Calculated properties

Compound	Symmetry	System	Method	Remark	Result
BaInGa₃	I4̄m2, #119	biaxially strained by +3% in the (001) plane	r²SCAN	-	V/N 25 Å3/atom
lithium platinate	C2/m, #12	-	r²SCAN	-	min. optical phonon freq. at Γ (imag. as negative) 153.4 cm^-1; orientationally averaged electronic relative permittivity ε_r,∞ 5.042; polarization-averaged long-wavelength refractive index 2.245
MgInZr₈Au₂	I4/mmm, #139	-	GGA-PBEsol	-	bulk elastic modulus 99 GPa
ZnSiS₃	R3̄, #148	-	LDA	doubtful: it relaxed to a cell whose proportions differ from the given one's by over 8%	min. optical phonon freq. at Γ (imag. as negative) 50.04 cm^-1
K2H2S	C2/c	-	GW (G₀W₀@r2SCAN)	-	calculated electronic band gap 6.1 eV
Cs₂Rb₂BeP₂	R3̄m, #166	-	r2SCAN+D4	-	harmonic mean of the directional hole effective masses 1.527 m0
B2 RuGa	Pm3̄m, #221	-	PET-OMAD-S (machine-learned potential)	-	Voigt–Reuss–Hill shear modulus 89.58 GPa; isotropic Young's modulus in the Voigt–Reuss–Hill (VRH) scheme 234.8 GPa; elastic tensor component C11 296.9 GPa; elastic tensor component C12 161.2 GPa; elastic tensor component C44 107.9 GPa; highest phonon frequency at q = 0 for the cell used in the calculation 257.1 cm^-1
ordered CdS₀.₄Se₀.₆	R3̄m, #166	-	PET-OMAD-S (machine-learned potential)	without LO-TO splitting	highest-frequency Γ mode without LO–TO splitting 245 cm^-1